First-principles data

At the DFT (PBE) level, the (100) facet of orthorhombic ZrNiSi$_{2}$ (Pmn2$_{1}$, #31) (3.9 Å film) (remark: doubtful) shows a N(E) within ~0.2 eV of E$_{F}$ of 0.446 states/eV per atom.
At the DFT (PBE) level, the (010) facet of monoclinic Sc$_{2}$Nb$_{2}$AuAg (Cm, #8) (6.1 Å film) shows a N(E) within ~0.2 eV of E$_{F}$ of 0.895 states/eV per atom.
According to DFT (PBEsol), the (001) facet of orthorhombic LaTiGe$_{2}$ (Cmcm, #63) (6.2 Å film) has a N(E) within ~0.2 eV of E$_{F}$ of 1.256 states/eV per atom.
At the DFT (PBEsol) level, a (001)-oriented film of Ni (about 9 Å thick) shows a N(E) within ~0.2 eV of E$_{F}$ of 1.674 states/eV per atom, a DOS spin polarization near E$_{F}$ of -79.36 % and a highest spin moment of any atom of 0.768 μB.
At the DFT (PBEsol) level, NiAs-type IrSn shows a N(E) within ~0.2 eV of E$_{F}$ of 0.390 states/eV per atom and a mean Fermi velocity ⟨v$_{F}$⟩ of 7.810 10⁵ m/s.
According to r2SCAN meta-GGA, the (001) facet of tetragonal CoGa$_{2}$ (P4/mmm, #123) (22.8 Å film) has a N(E) within ~0.2 eV of E$_{F}$ of 0.437 states/eV per atom.
According to DFT (PBE), the (100) facet of orthorhombic CoNi$_{2}$Si$_{6}$ (Immm, #71) (3.8 Å film) (remark: doubtful) has a N(E) within ~0.2 eV of E$_{F}$ of 0.343 states/eV per atom.
At the DFT (PBE) level, a (10-10)-oriented film of PtPb (about 11 Å thick) (remark: doubtful: the k-mesh, or the interpolation on it, may be too coarse) shows a N(E) within ~0.2 eV of E$_{F}$ of 0.491 states/eV per atom.
At the optB88-vdW level, a (111)-oriented film of CoSi$_{2}$ (about 9 Å thick, with Fe for the outermost Si) shows a N(E) within ~0.2 eV of E$_{F}$ of 0.375 states/eV per atom, a DOS spin polarization near E$_{F}$ of -7.69 % and a highest spin moment of any atom of 2.812 μB.
At the DFT (PBE) level, a (110) film of ScSe (about 12 Å thick, with P for the outermost Se) shows a N(E) within ~0.2 eV of E$_{F}$ of 0.607 states/eV per atom.
At the DFT-LDA level, a (010) film of RhSi (about 9 Å thick, with Co for the outermost Rh) shows a N(E) within ~0.2 eV of E$_{F}$ of 0.438 states/eV per atom.
According to DFT-LDA, a 2D sheet of rhombohedral InGaSe$_{3}$ (R3m, #160) (2 layers) (remark: doubtful) has a N(E) within ~0.2 eV of E$_{F}$ of 0.072 states/eV per atom.
According to DFT-LDA, the (100) facet of orthorhombic CoB (Pnma, #62) (5.1 Å film) (remark: doubtful) has a N(E) within ~0.2 eV of E$_{F}$ of 0.747 states/eV per atom.
According to DFT-LDA, L12 VPt$_{3}$ has a N(E) within ~0.2 eV of E$_{F}$ of 1.158 states/eV per atom, a mean Fermi velocity ⟨v$_{F}$⟩ of 2.522 10⁵ m/s, a DOS spin polarization near E$_{F}$ of 74.04 % and a highest spin moment of any atom of 1.291 μB. In the lab, VPt3 (phase not stated) shows an ordered moment of 1 μB (for V, 1.7 K, atomically ordered).
According to DFT (PBE), the (0001) facet of trigonal FeCo$_{2}$ (P-3m1, #164) (12.3 Å film) has a N(E) within ~0.2 eV of E$_{F}$ of 1.273 states/eV per atom, a DOS spin polarization near E$_{F}$ of -71.85 % and a highest spin moment of any atom of 2.493 μB.
According to DFT (PBE), tetragonal VNbO$_{4}$ (I-4m2, #119) has a N(E) within ~0.2 eV of E$_{F}$ of 0.560 states/eV per atom, a DOS spin polarization near E$_{F}$ of 89.70 % and a highest spin moment of any atom of 1.357 μB.